Computed values

According to r2SCAN, VPd4Ag (space group Pmmm) has an average volume per atom of 15.0 Å^3/atom.
According to r2SCAN, the 57Fe Mössbauer spectrum of CaFeAl9 (space group P63/mmc) has a chemical isomer shift of Fe relative to metallic α-iron of 0.01 mm/s, a Fe quadrupole splitting of -0.21 mm/s, a principal EFG component Vzz at the Fe site of -1.28 ×10²¹ V/m² and an electric field gradient asymmetry η at the iron nucleus of 0.00.
At the r2SCAN level, EuAl4S7 (space group Pmn21, orthorhombic) shows an E above hull of 43 meV/atom, a crystal binding energy relative to isolated atoms of 4.55 eV per atom and a calculated density of 2.88 g/cm³.
According to r2SCAN shifted to the HSE06 gap, AgSbSO2F6 (space group P21/c, monoclinic) has a long-wavelength refractive index of 1.56, a high-frequency dielectric constant of 2.42, an index of refraction n for 589 nm light of 1.57, a Δn (long-wavelength limit) of 0.116, a birefringence value (Δn) at λ = 589 nm of 0.125 and an Abbe number (νd) of 41.